DFT results

CsVTe2 in C2/c was studied in r2SCAN, where its ⟨d⟩ from the Te site to its 2 NNs equals 2.629 Å.